Calculated properties

## As1 C2 Ga1 Mn4 (space group P-6m2), ISPIN = 1
RPA@PBEsol results
remark: doubtful: it includes the strain energy of another functional's geometry
E − EFM (FM-initialized reference): 161.1 meV per Mn atom

## L12 FePd3 (space group Pm-3m), external pressure of 5 GPa
PBEsol results
remark: doubtful
Fermi-surface average of vF: 2.748 10⁵ m/s

## B3 Co2 (space group P6_3/mmc)
r²SCAN results
volume per atom: 8 Å³ per atom

## Co1 Cu4 Ta1 (space group F-43m)
HSE06 results
N(E) within ~0.2 eV of EF: 0.130 states/eV per atom

## Ge1 Pb3 Se4 (space group I4/mmm)
MACE-MPA-0 (machine-learned potential) results
ΔEf: -0.4 eV/atom

## Ag1 Au9 In2 (space group I4/mmm), I4/mmm atomic arrangement with 67% mixed pairs
PBEsol results
N(E) within ~0.4 eV of EF: 0.326 states/eV per atom
energy relative to the P4/mmm ordering: -3.434 meV/atom

## S6 Se4 Sn3 Ti2 (space group P3m1)
PET-OMat-S+D3(BJ) (machine-learned potential) results
softest optical mode frequency at q = 0 (negative if unstable): 15.73 cm⁻¹

## Au5 Cu1 In2 (space group Pmm2), biaxially strained by -2% in the (010) plane
r²SCAN results
remark: doubtful: the k-mesh, or the interpolation on it, may be too coarse
N(E) within ~0.2 eV of EF: 0.310 states/eV per atom

## Si4 Ta3 Zr3 (space group Amm2)
PET-OMat-S (machine-learned potential) results
remark: without LO-TO splitting
highest phonon wavenumber at q = 0 (without LO–TO splitting): 457 cm⁻¹

## antifluorite Mg2C, biaxially strained by -0.75% in the (001) plane
DD-r²SCANH results
calculated Eg: 1.6 eV

## In3 Mg4 Sn1 (space group P4/mmm), fixed Mg4In3Ga cell
HSE06 results
calculated Eg: 0.0 eV

## Cr6N (space group P-31m)
SevenNet-l3i5 (machine-learned potential) results
remark: without LO-TO splitting
highest phonon wavenumber at q = 0 (without LO–TO splitting): 482 cm⁻¹

## NbW4CrN6 (space group P-6m2), spins alternating (0001) planes
PBEsol results
calculated Eg: 0.0 eV

## Ca1 Cu1 O2 (space group Cmmm), +1.5% [001] uniaxial strain, lateral dimensions fixed
HSE06 results
strain energy: 1.631 meV/atom
uniaxial stress (+ tensile, − compressive): 2.895 GPa

## C6 Cl6 (space group P2_1/c)
HSE06+D3 results
remark: doubtful
conduction-band effective mass: 3.74 m0

## Cu4 Nb3 (space group I4/mmm)
r²SCAN results
volume per atom: 15 Å³ per atom

## Se1 Zn1 (space group R3m), biaxially strained by +1% in the (0001) plane
mTASK results
calculated Eg: 2.9 eV
experimental value: unstrained Se1 Zn1 (F-43m): band gap 2.67 eV (300 K, direct)

## Cu1 La4 O7 (space group C2/m), external pressure of 10 GPa
r²SCAN results
unit cell dimension a: 13.15 Å
unit cell dimension b: 3.981 Å
unit-cell parameter c: 8.916 Å
crystal density: 7.159 g/cm3
mean nearest-neighbour (NN) spacing: 2.163 Å
shortest La–X distance (X in the first shell): 2.241 Å

## Rh1 V1 (space group P4/mmm), under uniaxial strain of +2% in the [100] direction
r²SCAN+SOC results
calculated Eg: 0.0 eV

## Fe2 Ga1 Mn4 Sn1 (space group Pmmm)
r²SCAN-L results
N(E) within ~0.2 eV of EF: 0.804 states/eV per atom
DOS spin polarization near EF: 0.20 %
maximum site-projected spin moment: 2.518 μB

## ordered Ga0.2Al0.8P0.8As0.2 (space group R3m)
vdW-DF3-opt1 results
calculated Eg: 1.4 eV

## weberite-type Ag2Te2O7, biaxially strained by +0.75% in the (001) plane
r²SCAN results
maximum distance from Ag to its first-shell neighbors: 2.782 Å
strain component in the direction normal to (001): -0.807 %

## η-AuSn4 (space group Ccce), biaxially strained by -1% in the (001) plane
PBEsol results
N(E) within ~0.2 eV of EF: 0.441 states/eV per atom
strain energy: 1.611 meV/atom
half-trace of the in-plane stress tensor (compression negative): -1.085 GPa

## B2 Pb1 Se6 Sr1 (space group R-3)
LDA results
remark: doubtful: it includes the strain energy of another functional's geometry
ΔEf: -0.3 eV/atom